compound, space group, case, theory, result
MoNi8, #139, -, DFT-PBEsol, D(E) averaged from about 0.4 eV below to about 0.4 eV above E_F 1.261 states/eV per atom
NbW2MoCo8, P-4m2, -, DFT-PBEsol, D(E) averaged from about 0.4 eV below to about 0.4 eV above E_F 1.555 states/eV per atom; electron spin polarization in an energy window around E_F -8.91 %; maximum spin magnetic moment on a single atom 0.334 μB
TaRu3Si2, P4/mmm, -, vdW-DF3-opt2, D(E) averaged from about 0.4 eV below to about 0.4 eV above E_F 0.513 states/eV per atom
Zr6NO2, #58, "neutral missing N atom (v_N), 36-atom cell", DFT (LDA), D(E) averaged from about 0.4 eV below to about 0.4 eV above E_F 0.624 states/eV per atom
YSc2CBi, #10, "Sb substitutional on Bi (Sb_Bi), 1 in 6", vdW-DF3-opt1, D(E) averaged from about 0.4 eV below to about 0.4 eV above E_F 0.775 states/eV per atom
TiNbWAl9, #8, "neutral missing Al atom (v_Al) (next to 8 Al, 1 Nb and 3 Ti), 36-atom cell", DFT-PBEsol, D(E) averaged from about 0.4 eV below to about 0.4 eV above E_F 0.348 states/eV per atom
Ti2NbSn, P4/mmm, "Hf substituting for Ti, 1 in 16", hybrid DFT (HSE06), D(E) averaged from about 0.4 eV below to about 0.4 eV above E_F 0.670 states/eV per atom
Y2ScNiZn2, #10, -, WC, D(E) averaged from about 0.4 eV below to about 0.4 eV above E_F 0.768 states/eV per atom
LaCuZnGa2, #119, -, HSEsol, D(E) averaged from about 0.4 eV below to about 0.4 eV above E_F 0.327 states/eV per atom
Mo3Si4, #139, -, v2-sregTM, D(E) averaged from about 0.4 eV below to about 0.4 eV above E_F 0.262 states/eV per atom
Ti2W4CN5, #156, "neutral missing N atom (v_N) (site 1 of 5), 48-atom cell", r2SCAN+SOC, D(E) averaged from about 0.4 eV below to about 0.4 eV above E_F 0.370 states/eV per atom
alpha-Sr2VO4, #139, -, OFR2, D(E) averaged from about 0.4 eV below to about 0.4 eV above E_F 0.280 states/eV per atom; electron spin polarization in an energy window around E_F 85.60 %; maximum spin magnetic moment on a single atom 0.878 μB
Ti4CoCu3, #99, "Mg substitutional on Ti (Mg_Ti) (site 1 of 3), 1 in 16", vdW-DF-cx, D(E) averaged from about 0.4 eV below to about 0.4 eV above E_F 0.969 states/eV per atom; electron spin polarization in an energy window around E_F -8.89 %; cell spin magnetic moment 1.509 μB; maximum spin magnetic moment on a single atom 0.508 μB
V7Pd, #139, -, hybrid DFT (HSE06), D(E) averaged from about 0.4 eV below to about 0.4 eV above E_F 0.659 states/eV per atom
Rh7Pt, #225, -, HSEsol, D(E) averaged from about 0.4 eV below to about 0.4 eV above E_F 0.903 states/eV per atom
SrGa2Al6, #123, "Ge substitutional on Al (Ge_Al) (site 2 of 3), 1 in 24", DFT-PBEsol, D(E) averaged from about 0.4 eV below to about 0.4 eV above E_F 0.432 states/eV per atom